First-principles data

the reaction NH3* → NH2* + H* on Mo(110) precovered with 1.7 (Cp) per nm², 1.75 nm² cell / harmonic transition-state theory on optB88-vdW//rev-vdW-DF2 (remark: the same calculation in rev-vdW-DF2 missed its lab check on clean surfaces' barriers; any barrier to entering the layer is left out) / log10 of the reaction probability per collision from the gas (300 °C, if the layer doesn't block it) -1.3
surface reaction Ru(acac)3(ads) → Ru(acac)2(ads) + acac(ads) on Ru(0001) at an initial H coverage of 5.0 nm⁻², 1.59 nm² cell, acac: acetylacetonate / harmonic transition-state theory on RPBE//rev-vdW-DF2 (remark: the search may have missed a lower arrangement of the layer; any barrier to entering the layer is left out; DFT didn't follow the whole path; may be too fast, as any rise to the separated fragments isn't counted) / log10 of the reaction probability per collision from the gas (300 °C, if the layer doesn't block it) -24.4